Computed values

1. In$_2$TeSe$_2$ in Cm: r²SCAN+rVV10, averaged at 300 K direction-averaged hole mass 1.541 m_e
2. AgNbO$_2$F$_2$ in Pc: hybrid DFT (HSE06) computed E$_g$^dir 4.05 eV
3. Zr3Mo3Si2P in P-62m: DFT (PBE) ρ$_{calc}$ 7.21 g cm⁻³, decomposition energy ΔE$_d$ (compound minus competing phases) 56 meV atom⁻¹, cohesive energy 6.34 eV per atom, electronic density of states at the Fermi level N(E$_F$) 0.91 per eV per atom
4. ThTeSe in Pnma: r²SCAN+rVV10 net magnetic moment μ 0.0 μ_B/atom
5. LiBaF3 in Pm-3m: r²SCAN+rVV10 ρ$_{calc}$ 5.38 g cm⁻³, decomposition energy ΔE$_d$ (compound minus competing phases) -38 meV atom⁻¹, cohesive energy 5.15 eV per atom; vs measured: density 5.2 g/cm³
6. HfSbTe in P4/nmm: r²SCAN+D4 ρ$_{calc}$ 9.52 g cm⁻³, decomposition energy ΔE$_d$ (compound minus competing phases) 208 meV atom⁻¹, electronic density of states at the Fermi level N(E$_F$) 0.43 per eV per atom
7. Pb$_2$ZnWO$_6$ in R3: DFT (r2SCAN) ρ$_{calc}$ 9.69 g cm⁻³, decomposition energy ΔE$_d$ (compound minus competing phases) 43 meV atom⁻¹, cohesive energy 5.00 eV per atom
8. Rb2AgRhI6 in P-3m1: DFT (PBEsol) ρ$_{calc}$ 4.99 g cm⁻³